Calculated properties

GGA-PBEsol gives Mo2HfCN2 (space group I4/mmm) a formation energy of -0.59 eV/atom.
GGA-PBE gives LiNbO3-type manganese titanate (under 2.5 GPa) a computed band gap of 0.65 eV.